First-principles data

CsRb2Cu2Cl6 (space group C2/m) was studied in r²SCAN, where its mean local plus induced spin moment per Cu atom equals 0.50 Bohr magnetons.